Calculated properties

Calculations on the conversion of Ru(acac)2(CO)$_{2}$* to co-adsorbed Ru(CH$_{3}$C(O)CHC(CH$_{2}$)O)(acac)(CO)$_{2}$* and H* on Ru(10-15) covered beforehand with 4.1 CH$_{3}$ per nm² (1.69 nm² cell, acac: acetylacetonate) with rev-vdW-DF2 (remark: this method missed its lab check on clean surfaces' barriers; any barrier to entering the layer is left out) yield a transition-state energy referenced to the vapor-phase reactant of -1.85 eV. With r2SCAN+rVV10//rev-vdW-DF2, we obtain for the reaction Ir(CH2CHCHCH2)(Cp)* → Ir(CH2CHCCH2)(Cp)* + H* on Ir(111) precovered with 1.9 (Cp) per nm² (supercell area of 1.61 nm²) (remark: the same calculation in rev-vdW-DF2 missed its lab check on clean surfaces' barriers; the layer has a lower arrangement that the search missed; any barrier to entering the layer is left out) a transition-state energy referenced to the vapor-phase reactant of -0.89 eV. Calculations on the reaction Mo(CH2CHCH2)Cp(CO)2* → Mo(cyclo[CCHCHCHCH])(CH2CHCH2)(CO)2* + H* on Mo(110) precovered with 11.4 O per nm² (supercell area of 1.75 nm²) with r2SCAN+rVV10//rev-vdW-DF2 (remark: the same calculation in rev-vdW-DF2 missed its lab check on clean surfaces' barriers; the layer has a lower arrangement that the search missed; the layer rearranges into a higher form than its reference, and a lower one may exist) yield a transition-state energy referenced to the vapor-phase reactant of -0.08 eV. With rev-vdW-DF2, we obtain for H$_{2}$* → 2 H* on the (112) facet of tetragonal WSi$_{2}$, Si-terminated and precovered with 8.0 Cl per nm² (supercell area of 1.24 nm²) (remark: this method missed its lab check on clean surfaces' barriers; the layer has a lower arrangement that the search missed; the surface itself rearranges; may include a further rebuilding of the surface; the saddle is mainly another motion than the bond's breaking) a transition-state energy referenced to the vapor-phase reactant of 0.61 eV. Calculations on the loss of one I atom from adsorbed CH$_{3}$CH$_{2}$I to the Rh(111) surface, leaving C$_{2}$H$_{5}$* and I*, at a chlorine precoverage of 6.0 atoms per nm² (supercell area of 1.01 nm²) with r2SCAN+rVV10//rev-vdW-DF2 (remark: the same calculation in rev-vdW-DF2 missed its lab check on clean surfaces' barriers; any barrier to entering the layer is left out; the slab's lower magnetic state isn't used) yield a transition-state energy referenced to the vapor-phase reactant of -0.28 eV. With RPBE//rev-vdW-DF2, we obtain for Si$_{3}$H$_{8}$* → SiH$_{3}$SiH$_{2}$* + SiH$_{3}$* on tetragonal MoSi$_{2}$(112) (Si-terminated) with 1.8 C$_{6}$H$_{6}$/nm² preadsorbed (supercell area of 1.65 nm²) (remark: only an estimate, as no saddle converged) a transition-state energy referenced to the vapor-phase reactant of 1.25 eV. With RPBE//rev-vdW-DF2, we obtain for SiH$_{2}$Cl$_{2}$* → SiHCl$_{2}$* + H* on a RuSi(110) slab (CsCl type, Ru/Si-terminated) with a preadsorbed Si coverage of 14.4 nm⁻² (supercell area of 0.97 nm²) a transition-state energy referenced to the vapor-phase reactant of 1.02 eV. With optB88-vdW//rev-vdW-DF2, we obtain for the reaction Ni(CH2CHCH2)(Cp)* → Ni(Cp)* + CH2CHCH2* on Ni/Si-terminated NiSi(111) precovered with 2.6 N(CH3)2 per nm² (1.16 nm² cell) (remark: the same calculation in rev-vdW-DF2 missed its lab check on clean surfaces' barriers; the barrier may be too high, as the path starts above the reactants' lowest state; the layer rearranges into a higher form than its reference, and a lower one may exist; any barrier to entering the layer is left out) a transition-state energy referenced to the vapor-phase reactant of -0.60 eV.